Simulation summary

Pt3B (space group P222_1, #17), C dopant on a B site (C_B), 1 out of 8
functional: DFT-r2SCAN
a: 3.820 angstrom
lattice parameter b: 7.260 angstrom
lattice parameter c: 3.969 angstrom
mean distance between the dopant and its 6 nearest neighbours: 2.132 angstrom
atomic volume change ΔΩ/Ω0: -0.141 %

TaMo2 (space group P4/mmm, #123), neutral Mo vacancy defect (Vac_Mo) (next to 8 Mo), calculated in a cell of 24 atoms
functional: MS-B86bl
density of states within about 0.4 eV of the Fermi energy: 0.721 states/eV per atom

NbCrP (space group P31m), As substituting for P (next to 6 Cr and 3 Nb), 1 in 9
functional: r2SCAN+rVV10
density of states within about 0.4 eV of the Fermi energy: 0.584 states/eV per atom
total spin magnetic moment of the cell: 0.000 μ_B
highest spin magnetic moment among all atomic sites: 0.000 μ_B

B-Ta2O5, Na dopant on a Ta site (Na_Ta), 1 out of 8
functional: DSH
calculated largest energy gap near the Fermi level: 3.776 eV
calculated gap between the highest occupied and lowest unoccupied levels: 3.776 eV
total spin magnetic moment of the cell: 4 μ_B
highest spin magnetic moment among all atomic sites: 1.393 μ_B
measured: undoped Ta2O5 (phase not stated): band gap 4.2 eV (300 K)

Ti3Ga2N (space group P4_132, #213), neutral Ti vacancy defect (Vac_Ti), calculated in a cell of 24 atoms
functional: DFT-HSE06
density of states within about 0.4 eV of the Fermi energy: 0.394 states/eV per atom

CaCoPdGe2 (space group I-4m2, #119), (100) surface plane, 4.1 Å thick layer
functional: DFT-r2SCAN
density of states within about 0.2 eV of the Fermi energy: 0.710 states/eV per atom
degree of spin polarisation around EF: -15.43 %
highest spin magnetic moment among all atomic sites: 1.537 μ_B

inverse perovskite Ba3SiO, neutral Si vacancy defect (Vac_Si), 40-atom cell, chemical potentials of the pure elements
functional: r2SCAN+D3(BJ)-ATM
formation energy: 2.58 eV

PtAu3In2 (space group C2/m, #12), neutral Au vacancy defect (Vac_Au) (12-fold site), 36-atom cell, chemical potentials of the pure elements
functional: PET-MAD-S 1.6 (machine-learned potential)
remark: doubtful
formation energy: 0.32 eV